Calculated properties

[PBE] wurtzite cadmium monoxide: B_0 = 93 GPa; vs measured: CdO (monteponite, Fm-3m): bulk modulus = 148 GPa (298 K, isothermal, K' fixed at 4)
[PBEsol] rock-salt TaC (Fm-3m): B_0 = 345 GPa; vs measured: bulk modulus = 330 GPa (298 K, isothermal)